In1 P2 Tl1 (space group Cm, no. 8), Si at the In position, -2% equibiaxial strain in (11-20) ∥ cubic {110}, replacing 1 in every 9 / DFT-PBE / a 7.245 angstrom / lattice constant b 4.307 angstrom / c-axis length 7.243 angstrom / doped-site bond distance d_avg, averaged over the 4 nearest neighbours 2.319 angstrom / change in average atomic volume -0.535 %